First-principles data

HSE06 on r2SCAN geometries gives the C vacancy at the Si core of the Frank partial of vacancy type in SiC (P63mc) (4H polytype, Burgers vector 1/4[0001], line along ⟨11-20⟩, fault plane (0001), lowest core structure found, one defect per 12.3 Å of line) (remark: the same calculation in r2SCAN missed its lab check in Si; may include the metastable core's own relaxation) an Eb to the dislocation (Eb > 0 attractive), EF − E_VBM = 0.59 eV of 1.80 eV and an Eb to the dislocation (Eb > 0 attractive), EF − E_VBM = 2.27 eV of 2.94 eV. HSE06 on r2SCAN geometries gives interstitial H at the threading screw (c-type) dislocation in ZnO (P63mc) (Burgers vector [0001], line along [0001], lowest core structure found, one defect per 10.4 Å of line) (remark: the same calculation in r2SCAN missed its lab check in Si) a binding energy to the dislocation in charge state +1 (positive = attractive) of 1.63 eV. HSE06 on r2SCAN geometries predicts that interstitial Ni at the P core of the perfect 60° dislocation in GaP (gallium monophosphide) (#216) (Burgers vector 1/2⟨110⟩, line along ⟨110⟩, glide plane (111), core structure: glide set, with a 5/7 ring and a single period, one defect per 15.4 Å of line) (remark: the same calculation in r2SCAN missed its lab check in Si) has a binding energy to the dislocation in charge state 0 (positive = attractive) of 1.34 eV. HSE06 on r2SCAN geometries predicts that Mg on In's site at the P core of the 90° Shockley partial in InP (indium monophosphide) (#216) (Burgers vector 1/6⟨112⟩, line along ⟨110⟩, glide plane (111), core structure: glide set, with the double-period reconstruction, one defect per 16.7 Å of line) (remark: the same calculation in r2SCAN missed its lab check in Si; includes the potential of a charged line, which depends on the cell) has a binding energy to the dislocation in charge state -1 (positive = attractive) of 0.61 eV. r²SCAN predicts that Ti on Si's site at the perfect 60° dislocation in Si (elemental silicon) (#227) (Burgers vector 1/2⟨110⟩, line along ⟨110⟩, glide plane (111), core structure: glide set, with a 5/7 ring and its core atoms paired along the line, one defect per 15.4 Å of line) (remark: this method missed its lab check) has an Eb to the dislocation (Eb > 0 attractive), EF − E_VBM = 0.21 eV of 1.53 eV and an Eb to the dislocation (Eb > 0 attractive), EF − E_VBM = 0.34 eV of 1.53 eV. r²SCAN predicts that Co on Ga's site at the threading edge (a-type) dislocation in GaN (gallium mononitride) (#186) (Burgers vector 1/3⟨11-20⟩, line along [0001], glide plane (1-100), core structure: 5/7 ring, one defect per 10.4 Å of line) (remark: this method missed its lab check in Si; an electronic state is unsure) has an Eb to the dislocation (Eb > 0 attractive), EF − E_VBM = 1.14 eV of 1.84 eV and an Eb to the dislocation (Eb > 0 attractive), EF − E_VBM = 1.99 eV of 0.97 eV. r²SCAN gives Sn on Al's site at the threading screw (c-type) dislocation in AlN (aluminium nitride) (#186) ([0001] Burgers vector, [0001] line, energetically preferred core among those found, defect–defect distance along the line 10.0 Å) (remark: this method missed its lab check in Si) an Eb to the dislocation (Eb > 0 attractive), EF − E_VBM = 1.18 eV of 1.61 eV and an Eb to the dislocation (Eb > 0 attractive), EF − E_VBM = 3.33 eV of 3.53 eV. r²SCAN predicts that the As vacancy at the Ga core of the Lomer edge dislocation in GaAs (F-43m) (Burgers vector 1/2⟨110⟩, line along ⟨110⟩, glide plane (001), core structure: 5/7 ring, one defect per 16.0 Å of line) (remark: this method missed its lab check in Si; may be much too strong, as the cell's other dislocations add to the shear; includes the potential of a charged line, which depends on the cell; the crystal between the cell's cores is strongly sheared) has an Eb to the dislocation (Eb > 0 attractive), EF − E_VBM = 0.24 eV of 2.25 eV and an Eb to the dislocation (Eb > 0 attractive), EF − E_VBM = 0.37 eV of 2.25 eV. HSE06 on r2SCAN geometries gives In on B's site at the P core of the 30° Shockley partial in BP (F-43m) (Burgers vector 1/6⟨112⟩, line along ⟨110⟩, glide plane (111), core structure: glide set, with its core atoms paired along the line, one defect per 12.8 Å of line) (remark: the same calculation in r2SCAN missed its lab check in Si) an Eb to the dislocation (Eb > 0 attractive), EF − E_VBM = 0.16 eV of 1.46 eV and an Eb to the dislocation (Eb > 0 attractive), EF − E_VBM = 1.68 eV of 1.54 eV. RPBE on PBEsol geometries gives P on W's site at the ⟨100⟩ edge dislocation in W (wolfram) (#229) (⟨100⟩(011) slip system, dislocation line along ⟨011⟩, one defect every 8.9 Å along the dislocation) (remark: the same calculation in r2SCAN missed its lab check) an Eb to the dislocation, positive if attractive of 3.11 eV. HSE06 on r2SCAN geometries gives C on Sb's site at the Ga core of the 30° Shockley partial in GaSb (gallium(III) antimonide) (#216) (Burgers vector 1/6⟨112⟩, line along ⟨110⟩, glide plane (111), core structure: glide set, with its core atoms paired along the line, one defect per 17.3 Å of line) (remark: the same calculation in r2SCAN missed its lab check in Si; includes the potential of a charged line, which depends on the cell; an electronic state is unsure) an Eb to the dislocation (Eb > 0 attractive), EF − E_VBM = 0.1 eV of 0.30 eV and an Eb to the dislocation (Eb > 0 attractive), EF − E_VBM = 0.69 eV of 0.30 eV. r²SCAN predicts that Fe on B's site at the As core of the 30° Shockley partial in BAs (F-43m) (Burgers vector 1/6⟨112⟩, line along ⟨110⟩, glide plane (111), core structure: glide set, with its core atoms paired along the line, one defect per 13.5 Å of line) (remark: this method missed its lab check in Si; the core shifts or is rebuilt, so it depends on the defects' spacing; includes the potential of a charged line, which depends on the cell) has a binding energy to the dislocation in charge state -1 (positive = attractive) of 1.60 eV and a binding energy to the dislocation in charge state -2 (positive = attractive) of 2.36 eV. HSE06 on r2SCAN geometries gives In on Al's site at the Al core of the 90° Shockley partial in AlAs (F-43m) (Burgers vector 1/6⟨112⟩, line along ⟨110⟩, glide plane (111), core structure: glide set, with the double-period reconstruction, one defect per 16.1 Å of line) (remark: the same calculation in r2SCAN missed its lab check in Si) a binding energy to the dislocation in charge state 0 (positive = attractive) of 0.30 eV. r²SCAN gives Al on C's site at the 90° Shockley partial in C (carbon) (#227) (Burgers vector 1/6⟨112⟩, line along ⟨110⟩, glide plane (111), core structure: glide set, with the double-period reconstruction, one defect per 10.1 Å of line) (remark: this method missed its lab check in Si) an Eb to the dislocation (Eb > 0 attractive), EF − E_VBM = 0.01 eV of 3.53 eV and an Eb to the dislocation (Eb > 0 attractive), EF − E_VBM = 3.88 eV of 3.46 eV. r²SCAN predicts that interstitial Ni at the 90° Shockley partial in Ge (Fd-3m) (Burgers vector 1/6⟨112⟩, line along ⟨110⟩, glide plane (111), core structure: glide set, with the double-period reconstruction, one defect per 16.1 Å of line) (remark: this method missed its lab check in Si) has an Eb to the dislocation (Eb > 0 attractive), EF − E_VBM = 0.02 eV of 0.67 eV and an Eb to the dislocation (Eb > 0 attractive), EF − E_VBM = 0.24 eV of 0.67 eV. HSE06 on r2SCAN geometries gives Be on Al's site at the Al core of the 30° Shockley partial in AlSb (aluminium antimonide) (#216) (Burgers vector 1/6⟨112⟩, line along ⟨110⟩, glide plane (111), core structure: glide set, with its core atoms paired along the line, one defect per 17.5 Å of line) (remark: the same calculation in r2SCAN missed its lab check in Si; only the best place tried, as it's hardly bound or is repelled; includes the potential of a charged line, which depends on the cell) a binding energy to the dislocation in charge state -1 (positive = attractive) of -0.10 eV. PBEsol predicts that Zr on Al's site at the 1/2⟨110⟩ edge dislocation in Al (Fm-3m) (Burgers vector 1/2⟨110⟩, line along ⟨112⟩, glide plane (111), one defect per 9.8 Å of line) (remark: the same calculation in r2SCAN missed its lab check) has an Eb to the dislocation, positive if attractive of 0.22 eV. r²SCAN gives the Cd vacancy at the Te core of the 30° Shockley partial in CdTe (cadmium(II) telluride) (#216) (Burgers vector 1/6⟨112⟩, line direction ⟨110⟩, glide plane (111), lowest-energy core found, one defect per 18.5 Å of line) (remark: this method missed its lab check in Si) a binding energy to the dislocation, positive if they attract, Fermi level 57% of the way up the gap, charge 0 at the core and -2 in the bulk of 0.61 eV, a binding energy to the dislocation in charge state 0 (positive = attractive) of 1.50 eV and a binding energy to the dislocation in charge state -2 (positive = attractive) of -0.36 eV. PBEsol gives Ag on Au's site at the 1/2⟨110⟩ 60° dislocation in Au (gold) (#225) (dislocation with b = 1/2⟨110⟩ lying along ⟨110⟩ in the (111) slip plane, defect–image distance 8.7 Å along the line) (remark: the same calculation in r2SCAN missed its lab check in other metals; only the best place tried, as it's hardly bound or is repelled) an Eb to the dislocation, positive if attractive of 0.01 eV. dielectric-dependent r2SCAN hybrid on r2SCAN geometries gives Na on Zn's site at the perfect screw dislocation in ZnTe (F-43m) (Burgers vector 1/2⟨110⟩, line along ⟨110⟩, lowest core structure found, one defect per 17.3 Å of line) (remark: the same calculation in r2SCAN missed its lab check in Si) a binding energy to the dislocation in charge state -1 (positive = attractive) of 0.83 eV. r²SCAN predicts that interstitial Cu at the perfect screw dislocation in ZnSe (zinc monoselenide) (#216) (Burgers vector 1/2⟨110⟩, line along ⟨110⟩, lowest-energy core found, one defect per 16.0 Å of dislocation line) (remark: this method missed its lab check in Si; the core shifts or is rebuilt, so it depends on the defects' spacing) has an Eb to the dislocation (Eb > 0 attractive), EF − E_VBM = 0.12 eV of 1.00 eV and an Eb to the dislocation (Eb > 0 attractive), EF − E_VBM = 1.77 eV of 1.37 eV. PBEsol gives interstitial N at the 1/2⟨111⟩ 71° mixed dislocation in Ta (elemental tantalum) (#229) (dislocation with b = 1/2⟨111⟩ lying along ⟨111⟩ in the (110) slip plane, defect–image distance 8.5 Å along the line) (remark: the same calculation in r2SCAN missed its lab check) an Eb to the dislocation, positive if attractive of 0.33 eV.